potassium iodide, (001) film, ~10 Å thick, outermost K replaced by Na; PBE+D3(BJ); ionization energy: 6.1 eV